gas-phase ion-pair formation e⁻ + CuCp(OH) → Cu(OH)⁻ + Cp⁺ + e⁻ | PBE0-D3(BJ)//ωB97X-D3(BJ) (remark: not checked against measurements; the double hybrid and the other functionals disagree) | thermochemical threshold Eth(0 K): 9.42 eV